trigonal Li3Ni4Sn2 in P-3m1 was studied in r2SCAN (remark: the magnetic order is undecided), where its magnetic moment per atom equals 0.0 μ_B/atom. Within r2SCAN+rVV10, monoclinic Ca2Si5N8 in Cc is found to have a magnetic moment per atom of 0.0 μ_B/atom. Within HSE06, orthorhombic Tl2Se2S in Cmc21 is found to have a calculated smallest direct gap of 1.17 eV and a calculated band gap including spin-orbit coupling of 0.78 eV. cubic HfVF6 in Fm-3m was studied in r2SCAN, where its B0 equals 85 GPa. monoclinic K3Nb2S11 in C2/c was studied in r2SCAN+rVV10, where its ΔHf equals -1.0 eV per atom. Mn4FeGe3 in P-31m was studied in r2SCAN, where its mean atomic volume equals 14 Å^3/atom. Within r2SCAN, trigonal K2Mg2Si2O7 in P-31m is found to have a ΔHf of -2.8 eV per atom. Within r2SCAN+rVV10, v_N× in rhombohedral MgSnN2 (magnesium tin nitride) in R-3m (remark: unsure) is found to have a change in net spin moment caused by a single vacancy of 0.00 μ_B.